Simulation summary

A surface O atom (bonded to H and Si, and to Hf of the adsorbate; level with the adsorbate-free surface's top heavy atom) beside the adsorbed product of the step Hf-O-H* + ZnEt2 → Hf-O-ZnEt* + C2H6 (earlier: HfCl4 binds at O-H and loses Cl as HCl, then H2O replaces the grafted group's Cl with OH, releasing HCl (three times)) on α-cristobalite SiO2 (101) with silanol number αOH = 4.9 nm⁻² (single silanols) (adsorbed at a surface density of 0.61 × 10¹⁴ per cm²) was studied in r²SCAN+rVV10 (remark: the product may have lower forms), where its bond length O-H equals 0.97 Å, its bond length O-Si equals 1.67 Å and its bond length O-Hf (to the adsorbate) equals 2.34 Å.
A surface O atom (bonded to H and 2 Al, and to Br of the adsorbate; donating 2 H bonds to O; 0.1 Å above the adsorbate-free surface's top heavy atom) beside intact adsorbed BrF3 on surface-hydroxylated (0001) α-Al2O3 (areal density of bridging OH = 15.3 nm⁻²) (adsorbed at a surface density of 0.73 × 10¹⁴ per cm²) was studied in r²SCAN+rVV10, where its bond length O-H equals 0.99 Å, its shortest bond length O-Al equals 1.89 Å, its longest bond length O-Al equals 2.11 Å, its bond length O-Br (to the adsorbate) equals 2.20 Å and its shortest hydrogen-bond length from H to its acceptor (donated to O) equals 2.01 Å.